First-principles data

crystal & space group & system & method & remark & result \\
\hline
amorphous InGaZnO$_{4}$ & - & In atom (bonded to 6 O at 2.11 to 2.49 Å), quenched structure 1, no defects & r2SCAN meta-GGA & such values missed their lab check, which had only other elements; a learned potential made the glass; the sign means little, as η is near 1 & quadrupole coupling C_Q of ¹¹⁵In 158 MHz; field-gradient asymmetry η 0.99 \\
amorphous indium-zinc oxide (1:3 In:Zn) & - & O atom (bonded to 4 Zn; 1.93 Å from the defect) at interstitial H (charge +1; as a hydroxyl; nearest metals Zn at 2.5 Å, Zn at 2.5 Å, Zn at 2.6 Å, Zn at 2.6 Å and Zn at 2.6 Å) & r2SCAN meta-GGA & not checked against measurements; a learned potential made the glass; includes a lasting rearrangement of the glass; without the cell's charged background, about 0.2 eV higher per unit of positive charge; with the core hole its sign may differ & initial-state O 1s binding-energy shift (relative to its element's mean in the defect-free film) -0.10 eV; initial-state O 1s binding-energy shift (relative to the same atom without the defect) 0.20 eV \\
hydroxylated m-HfO$_{2}$(-111) with terminal and bridging OH coverages of 2.3 and 2.3 nm⁻² & - & surface O atom (bonded to 3 Hf, and to Hf of the adsorbate; 1.3 Å below the adsorbate-free surface's top heavy atom) beside the adsorbed product of the step O-H* + Hf(OMe)4 → O-Hf(OMe)3* + MeOH, 0.76 nm⁻² coverage & r²SCAN ΔSCF on r²SCAN+rVV10 geometries & its lab check passed, but had no case like this; the product may have lower forms & core-level O 1s binding energy (from the vacuum level of the adsorbate-free surface, calibrated to one measured line) 535.30 eV; core-level O 1s binding-energy shift (relative to the substrate's own line) 0.10 eV; initial-state part of the O 1s shift (relative to the substrate's own line) -0.04 eV; final-state (screening) part of the O 1s shift (relative to the substrate's own line) 0.14 eV \\
surface reaction CH$_{3}$CH(CH$_{3}$)NCHCNC(CH$_{2}$)CH$_{3}$_ads → CH$_{3}$CH(CH$_{3}$)NCHCNC(CH$_{2}$)CH$_{2}$_ads + H_ads on single-crystal Ni(111) & - & - & harmonic transition-state theory on r²SCAN+rVV10//rev-vdW-DF2 & the same calculation in rev-vdW-DF2 missed its lab check on barriers; its magnetic state may differ from rev-vdW-DF2's & log10 of the forward rate constant in s⁻¹ (200 °C) 7.6; log10 of the forward rate constant in s⁻¹ (300 °C) 8.5; log10 of the forward rate constant in s⁻¹ (400 °C) 9.1; log10 of the backward rate constant in s⁻¹ (300 °C, per site at unit coverages) 7.2 \\
TaN/Ga$_{0.67}$Sc$_{0.33}$N/TaN stack in short circuit ((0001)-oriented wurtzite film, Ta-terminated (111) electrodes) & - & 8 cation layers thick, ordered alloy with zigzag minority-cation chains, rock-salt TaN strained to match the film, single domain & r²SCAN+rVV10 & this method missed its lab check; the electrode is strained by up to 6.5%; an interface reacted; includes any change in the interface's bonding & change in the electron barrier on polarization switching (pointing away from the electrode minus toward it) 0.70 eV; change in the electron barrier on polarization switching (pointing away from the electrode minus toward it, scaled to a thick film) 0.74 eV; effective screening length 0.028 Å \\
YRh$_{2}$B$_{2}$C & I4/mmm & r2SCAN-relaxed structure & LAK + Boltzmann transport with a constant relaxation time & the same calculation in r2SCAN missed its lab check on Hall coefficients for a constant mean free path & ordinary weak-field Hall coefficient at 295 K (negative if electron-like) (field along a) 1.60 ×10⁻¹⁰ m³/C; ordinary weak-field Hall coefficient at 295 K (negative if electron-like) (field along c) 1.38 ×10⁻¹⁰ m³/C; ordinary weak-field Hall coefficient at 295 K (negative if electron-like) (averaged over directions) 1.53 ×10⁻¹⁰ m³/C \\
δ-ZnCl$_{2}$(100) surface & - & reaction Zn(CH3)2* → Zn vacancy + Zn(CH3)2(g) at a top Zn atom (originally bonded to 4 Cl), periodic surface cell, 1.82 nm² in area & r²SCAN+rVV10 & not checked against measurements; a state may be metastable & desorption energy of the etch product 1.28 eV \\
first transition state in the aqueous cleavage of the Si-O bond of Si(OH)3-OGe(OH)3 (a cluster model of SiGe's oxide) by water (helped by H3PO4) & - & 3 further explicit waters, etchant at 1 mol/L, associative path; at this point: Si-O forms & B3LYP-D4/C-PCM & - & Si-O distance (bond to the leaving group) 1.623 Å; magnitude of the imaginary frequency 156 cm-1; Si-O distance (forming bond) 2.264 Å; angle between the forming bond and the bond to the leaving group 85 degrees \\
an extra Cu atom in amorphous InGaZnO4 & - & charge +2, Fermi level at mid-gap, mean over cells' lowest sites & HSE06 on r²SCAN geometries & not checked against measurements; a learned potential made the glass & solution energy (against a free Cu atom) -4.62 eV \\
reaction H2* → 2 H* on Ru(0001) precovered with 1.9 dmpd per nm² & - & 1.59 nm² cell, dmpd: 2,4-dimethylpentadienyl & optB88-vdW//rev-vdW-DF2 & the same calculation in rev-vdW-DF2 missed its lab check on clean surfaces' barriers; the clean surface's cell may differ in width & energy of the transition state less that on the clean surface, both relative to the gas 0.22 eV \\
fluorinated hexagonal La2O3(0001), with 15.0 F per nm² & - & band of the skeletal bend at La bonded to five F and three O (mixed with the antisymmetric La-F stretch of F bonded to three La; skeletal bend at La bonded to six F and two O; the lower in wavenumber of 2 such; one mode per cell), computational cell 1.2 nm² in area & r²SCAN+rVV10 & one of several forms of this termination & share of the named motion in the band 23 % \\
SiGe (F-43m) with Pb on 3.12% of the Ge sites (7.3×10²⁰ cm⁻³) & - & ordered alloy, periodic array of neutral dopants, at the undoped r2SCAN lattice, no spin-orbit coupling & r2SCAN meta-GGA & not checked against measurements & number of free carriers per dopant in the host's bands 0.00 \\
interstitially incorporated Mo in amorphous SiO$_{2}$ & - & defect charge +3, E$_{F}$ at mid-gap, mean over cells (lowest-energy site in each) & PBEsol on r²SCAN geometries & not checked against measurements; a learned potential made the glass & solution energy (against bulk Mo) 8.67 eV; solution energy (against a free Mo atom) 1.55 eV \\
AlN(10-10) fully covered with Al–NH$_{2}$ and N–H groups (one adsorbate per top-layer Al or N) & - & band of the Al-N stretch of NH2 bonded to Al (mixed with the motion of the slab's own bonds; one mode per cell) at the reacting site after the step N-H* + HfCl4 → N-HfCl3* + HCl, computational cell 0.9 nm² in area & DFT (PBEsol) & not checked against measurements; the product may have lower forms; rough, from few k-points & infrared intensity (per cell, summed over both in-plane directions) 50 km/mol \\
gaseous ZnHEt & - & name: ethylhydridozinc & ωB97M-V//ωB97X-D3(BJ) & not checked against measurements & vertical ionization energy 9.42 eV; adiabatic ionization energy 8.78 eV \\
O dangling bond (backed by one Si) with added H near the interface of SiO2 on Si(001) (model 4) & - & in the amorphous SiO$_{2}$, 7.4 Å away from interface 1 & r2SCAN meta-GGA & one site in one model; a lower structure may be missing; the same calculation in HSE06 missed its lab check & binding energy (positive if bound) relative to a free H atom (Fermi level at the VBM of Si) 5.21 eV; binding energy (positive if bound) relative to a free H atom (Fermi level at mid-gap of Si) 4.84 eV; binding energy (positive if bound) relative to a free H atom (Fermi level at the CBM of Si) 4.46 eV \\